DFT results

Within rev-vdW-DF2, the saddle-point configuration for an inward H hop at the (Al,Sc)-terminated Al3Sc(111) surface (the most weakly bound atom of an adsorbed layer of 10.3 H atoms/nm² (9 per cell), with the others left on the surface, between its most stable site up to 2.15 Å deep and that 2.15 to 4.3 Å deep) is found to have a Δz of H from the topmost clean-surface atoms (positive outward) of -1.49 Å, a nearest-neighbor H–Al distance of 1.80 Å, a nearest-neighbor H–Sc distance of 1.95 Å, a d(H–H) to the nearest other atom of the adlayer of 2.65 Å and an atoms-in-molecules (AIM) charge of hydrogen of -0.95 e.
the H/Pt(111) penetration TS (the most weakly bound atom of an adsorbed layer of 14.8 H atoms/nm² (7 per cell), with the others left on the surface, between its most stable site up to 2.15 Å deep and that 2.15 to 4.3 Å deep) was studied in rev-vdW-DF2, where its Δz of H from the topmost clean-surface atoms (positive outward) equals -2.28 Å, its nearest-neighbor H–Pt distance equals 1.73 Å, its d(H–H) to the nearest other atom of the adlayer equals 3.32 Å and its atoms-in-molecules (AIM) charge of hydrogen equals -0.01 e.
Within rev-vdW-DF2, a single hydrogen solute atom on a substitutional site 2.2 Å below the (111) surface of iridium (H sits at the side of the vacancy, whose formation is included) is found to have a Δz of H from the topmost clean-surface atoms (positive outward) of -0.99 Å, a distance of H from the ideal lattice position of 1.19 Å, a nearest-neighbor H–Ir distance of 1.84 Å, an atoms-in-molecules (AIM) charge of hydrogen of -0.01 e and a Δr_max (host atoms) of 0.07 Å.
Within rev-vdW-DF2, H_Si in NiSi2(111) (Si termination, depth 4.6 Å) (H sits at the side of the vacancy, whose formation is included) is found to have a Δz of H from the topmost clean-surface atoms (positive outward) of -4.00 Å, a distance of H from the ideal lattice position of 1.06 Å, a nearest-neighbor H–Ni distance of 1.59 Å, a nearest-neighbor H–Si distance of 1.71 Å, an atoms-in-molecules (AIM) charge of hydrogen of -0.34 e and a Δr_max (host atoms) of 0.14 Å.